Crystal, Space group, System, Functional, Calculated band gap [eV]
tetragonal PtNi3Al4, "P4/mmm, No. 123", "(110) face, 10.2 Å film", r²SCAN+rVV10, 0.00
orthorhombic ordered In0.2Ga0.2Al0.6As, "Imm2, No. 44", -, PBE+D3(BJ), 0.97
orthorhombic ordered Ta0.5Nb0.5P, "Imm2, No. 44", "(010) face, 10.0 Å film", HSEsol, 0.00
monoclinic In3Se2S, "Cm, No. 8", "2D form, 2 layers", PBE0@PBE, 2.45